Computed values

Formula & Symmetry & Case & measured & Method & Remark & VBM depth below vacuum [eV] \\
\hline
Ge$_2$Si$_3$(001) surface & C2/m & slab thickness 16.1 Å, H-passivated & - & LDA & - & 4.76 \\
zinc-blende gallium(III) nitride(110) surface & F$\bar{4}$3m & 7.9 Å slab & GaN (P63mc): ionisation energy = 7.5 eV (p-type; sum of electron affinity and band gap) & HSE06@PBE & - & 6.63 \\
WTe2 & - & Mo substituting for W in a sheet, 1 in 12 & - & LDA & - & 4.99 \\
MoSeTe & Cm & isolated sheet, 2L & - & HSE06@PBE & doubtful & 4.92 \\
Zn2SO & P4/mmm & (110) surface, 9.5 Å film & - & PBEsol & - & 5.46 \\
InGa2SbAs2 & P3m1 & (11-20) surface, 6.4 Å film & - & HSE06 & - & 5.28 \\
wurtzite aluminium phosphide(10$\bar{1}$0) surface & - & 6.7 Å slab & - & HSE06@PBE & - & 6.23 \\
chalcopyrite copper indium telluride(110) surface & - & 4.4 Å slab & - & RPBE & - & 4.76 \\
GeSi2 & Imma & (010) surface, 11.7 Å film, hydrogen-capped & - & PBE & - & 4.45 \\
arsenic selenide & C2/m & isolated sheet, 2L & - & LDA & - & 5.13 \\
WSeTe & P6$_3$mc & isolated sheet, 2L & - & HSEsol & doubtful & 4.42 \\
Y$_2$ScAlO$_6$(11$\bar{2}$0) surface & P$\bar{6}$m2 & 5.3 Å slab & - & WC & - & 4.72 \\
Ga$_2$Ge$_2$O$_7$(001) surface & C2/c & 9.3 Å slab & - & SCAN & - & 7.75 \\
zirconium dioxide(010) surface & Pnma & 3.4 Å slab & - & AM05 & - & 6.99 \\
Cs3K2Cl5 & P4/mmm & (110) surface, 5.7 Å film & - & PBE & - & 5.46 \\
MnS2 & P-1 & sheet, 2 layers & - & r2SCAN & - & 5.91 \\